Calculated properties

Ti2TaAlC2 (P63/mmc) by r2SCAN meta-GGA -> bulk elastic modulus 181 GPa
rhombohedral Cr₃LuMg₂S₈ (R-3m) by r2SCAN meta-GGA -> ab-plane hole mass 3.1 m₀, hole effective mass along the c axis 3.9 m₀
hexagonal rubidium hexafluorosilicate (Rb₂SiF₆) (P6₃mc) by r²SCAN shifted to the HSE06 gap -> ordinary-ray index of refraction at a wavelength of 589 nm 1.41, RI at 589 nm (along c) 1.40; vs experimental value: Rb2SiF6 (Fm-3m): refractive index = 1.3534 (at 589 nm)
tetragonal Al₄Mn₅V (P4/mmm) by r2SCAN meta-GGA -> unscreened plasma frequency 4.53 eV, √⟨v_F²⟩ 4.81 ×10⁵ m/s, ρ·λ 13.8 ×10⁻¹⁶ Ω m², plasma frequency along the direction where it is lowest 3.32 eV, largest principal plasma frequency 5.03 eV, ρ_0λ along the best axis 11.1 ×10⁻¹⁶ Ω m²
orthorhombic Au₇Cu₅Sn (Imm2) by r2SCAN meta-GGA -> worst-axis resistivity scaling figure of merit ρ_0 × λ 18.3 ×10⁻¹⁶ Ω m²
orthorhombic La₅Pd (Cmmm) by r2SCAN meta-GGA -> main component V_zz of the EFG tensor at Pd -14.2 ×10²¹ V/m², palladium electric field gradient (EFG) asymmetry parameter 0.06, abs(C_Q) for Pd 227 MHz, highest Pd NQR frequency 68.0 MHz
monoclinic Ag₂As₂K₃Rb (Pm) by HSE06 hybrid DFT -> theoretical band gap E_g 1.79 eV
tetragonal CuLaSc₂ (P4/mmm) by r2SCAN meta-GGA -> energy width ΔE of the hyperbolic window 0.00 eV, mean imaginary part of the interband dielectric function from 800 to 2500 nm 34
Hf2ZrNiPd3As4 (Pm) by r2SCAN meta-GGA -> main component V_zz of the EFG tensor at Zr -3.18 ×10²¹ V/m², zirconium electric field gradient (EFG) asymmetry parameter 0.39, abs(C_Q) for Zr 13.5 MHz, highest Zr NQR frequency 3.94 MHz, main component V_zz of the EFG tensor at Ni 4.04 ×10²¹ V/m², nickel electric field gradient (EFG) asymmetry parameter 0.30
Sr2Pt4Ga3As (P-4m2) by r2SCAN meta-GGA -> Im ε_inter at ħω = 3 eV 7.4, Im ε_inter at ħω = 5 eV 5.0
orthorhombic CoCrFr₂S₄ (Fddd) by r²SCAN+rVV10 -> m(Co) 2.16 μB, m(Cr) -1.69 μB, m(S) 0.11 μB
monoclinic MnTe₆V₂ (C2/m) by r²SCAN+rVV10 -> mean Bader basin volume V_Bader of Mn 12.2 Å3, mean Bader basin volume V_Bader of V 11.5 Å3, mean Bader basin volume V_Bader of Te 33.4 Å3